## cubic CoSi (P2$_{1}$3, #198), B20 structure, in tension along [100], other stresses relaxed
DFT-r2SCAN results
Young's modulus E in the linear elastic regime: 331 GPa